{"formula": "Cu", "sg": "Fm-3m, No. 225", "case": "complex of two phosphorus atoms replacing two copper atoms, 108-site supercell, 3.71 Å apart, on lattice sites 3.57 Å apart, sharing 4 host neighbours", "xc": "DFT (r2SCAN)", "excess relaxation volume of the pair over the two separated defects combined [Å3]": 0.2, "greatest distance moved by a host atom [Å]": 0.03, "partial charge on phosphorus from Bader analysis [e]": -0.58, "closest P-Cu contact [Å]": 2.49, "P off-site displacement [Å]": 0.07}